one H2 molecule on free-standing graphene with a four-atom hole (one C and its three neighbours) was studied in transition-state theory on r²SCAN+rVV10 (remark: not checked against measurements; rough, by a factor of ten or more; no tunnelling), where its log10 of the rate of crossing the barrier through the sheet in s⁻¹ (per opening, from the gas at 1 bar, 25 °C) equals -13.9, its log10 of the prefactor for crossing the barrier through the sheet in s⁻¹ (per opening, from the gas at 1 bar, 25 °C) equals 3.9, its log10 of the rate of crossing the barrier through the sheet in s⁻¹ (per opening, from the gas at 1 bar, 400 °C) equals -2.5 and its log10 of the prefactor for crossing the barrier through the sheet in s⁻¹ (per opening, from the gas at 1 bar, 400 °C) equals 5.3.